PBEsol predicts that orthorhombic Fe5Co6Ga (No. 65) has a total magnetic moment per atom of 1.9 μ_B/atom.